1. monoclinic SrCa3SiGe (space group Pm): HSE06 energy of mixing from SrCa3Ge2 and SrCa3Si2 in the Pmc21 structure 0.147 meV/atom